DFT results

r²SCAN gives La2PdGe [P21/m] a shear modulus of 24 GPa and a Young's modulus of 63 GPa.

r²SCAN predicts that CsIr2Al9 [I41/amd, No. 141] has a density of 5.95 g/cm³, an energy above competing phases of 129 meV/atom, a cohesive energy of 4.31 eV/atom and a states at Fermi level of 0.33 per eV per atom.

r²SCAN gives Nb16InPbSi6C8 [P-62m, No. 189] a formation energy of -0.56 eV/atom.

GGA-PBEsol predicts that Ti2Nb2N5 [Cmcm, No. 63] has a formation energy of -1.42 eV/atom.

r2SCAN+rVV10 predicts that Dy6HgSi2 [Immm, No. 71] (remark: 4f moments left out) has a net magnetic moment of 0.00 μB/atom.

r²SCAN gives MgCr5S8 [I-4m2] a density of 3.48 g/cm³, an energy above competing phases of 19 meV/atom and a cohesive energy of 4.17 eV/atom.

r²SCAN gives Ta36InSi17C18 (0001) [R3m, No. 160] a surface energy of 2.65 J/m2.

r²SCAN gives Ba23HgSb8(BO3)8 (10-12) [P3m1, No. 156] (remark: may be polar) a surface energy of 0.61 J/m2.

r²SCAN predicts that BaLa4Dy4Ru6 [P4/mmm, No. 123] has a density of 7.80 g/cm³, an energy above competing phases of 91 meV/atom and a states at Fermi level of 0.74 per eV per atom.

r²SCAN gives Ba16Ga6O [C2] a net magnetic moment of 0.01 μB/atom.

r²SCAN predicts that Sc2ZrTaReOs3 (012) [Pmm2, No. 25] has a surface energy of 2.83 J/m2.

r2SCAN+U gives Cr5IrTa6O24 [P2/m, No. 10] a volume of 10.9 Å³/atom.

HSE gives Mg2Sn3O8 [P4332, No. 212] a volume of 12.7 Å³/atom.

r2SCAN+rVV10 gives HgGeSe [P21/m, No. 11] a density of 8.02 g/cm³, an energy above competing phases of 70 meV/atom, a cohesive energy of 2.60 eV/atom and a states at Fermi level of 0.09 per eV per atom.

In experiments on Ga2O3 (C2/m), the electron affinity is 4 eV. r2SCAN+rVV10 predicts that the (0001) facet of Ga2O3 (gallia) [P-3m1, No. 164] has a semilocal ionisation energy of 8.68 eV and a semilocal electron affinity of 7.25 eV.

r²SCAN gives KNa2AuO2 (010) [Pnnm, No. 58] a surface energy of 0.54 J/m2.